C2 La1 Li1 N4 (space group P2$_1$/m)
functional: r2SCAN meta-GGA
calculated density: 3.67 g/cc
energy relative to the most stable decomposition products: -4 meV per atom
cohesive energy (E$_{coh}$): 5.86 eV atom⁻¹